Computed values

Calculations on LaOF(001)/cubic NbN(100) with r²SCAN+rVV10 (remark: an idealized interface; this method failed its lab check) yield an inverse interface capacitance with relaxed ions of -0.5 m²/F and an added equivalent oxide thickness with relaxed ions of -0.2 Å.